Calculated properties

[DFT (PBEsol)] Cd1 K4 P2 (R-3m), -0.8% strain applied along the [11-20] axis: volume = 35 Å³/atom
[r2SCAN meta-GGA] In2GaP3 (P3m1): elastic Debye temperature = 337.3 K